Computed values

compound, case, functional, remark, "q (E_VBM ≤ E_F ≤ E_CBM, SnO) [e]"
O-vacancy–F complex near the interface of non-crystalline Al2O3 on SnO(001), 1.1 Å from interface 1 on the amorphous Al2O3 side, HISS, one site in one model; shallow levels aren't counted, 1